DFT results

Task: estimate the DFT (r2SCAN) result for the F_O-V_N associate in sinoite (Si2N2O) (in its lowest form at each charge) (remark: the supercell may bias an open shell's anisotropy; not checked against measurements).
Answer: minimum principal component of the elastic dipole tensor, charge state -1, Fermi level at the valence band maximum (positive for expansion) -14.8 eV, middle of the three eigenvalues of the elastic dipole P, charge state q = -1, Fermi level pinned at the VBM, P > 0 for expansion -0.5 eV and largest elastic dipole eigenvalue at charge -1, Fermi energy at the valence-band maximum (positive if the lattice expands) 5.7 eV

Q: What does LAK on r²SCAN geometries give for an O atom (bonded to 2 In, 1 Ga and 1 Zn; 3.00 Å from the defect) at interstitial H (charge +1; as a hydroxyl; nearest metals Ga at 2.3 Å, Zn at 2.6 Å, Ga at 2.9 Å, In at 3.1 Å and Ga at 3.2 Å) in amorphous 2:2:1 indium-gallium-zinc oxide (remark: such values missed their lab check; a learned potential made the glass; includes a lasting rearrangement of the glass)?
A: The ¹⁷O NMR quadrupolar coupling parameter C_Q is -2.35 MHz.